Calculated properties

InGaTe2 [I222], +2% biaxial strain in the (010) plane | DFT-PBE | longest Ga bond length in the first coordination shell 3.731 Å | εzz (z normal to the (010) plane) -1.634 %
Fe2GaP [P21], +1.5% biaxial strain in the (001) plane | DFT-PBEsol | longest Ga bond length in the first coordination shell 2.835 Å | εzz (z normal to the (001) plane) -1.343 %
ordered Ga₀.₅In₀.₅P₀.₅Sb₀.₅ [Pmm2], (001)-plane biaxial strain: -1% | DFT-PBE | longest Ga bond length in the first coordination shell 2.649 Å | εzz (z normal to the (001) plane) 0.915 %
BeGa₂O₄ [P2₁/m], (001)-plane biaxial strain: +3.6% | DFT-PBE | longest Ga bond length in the first coordination shell 1.922 Å | εzz (z normal to the (001) plane) -3.595 %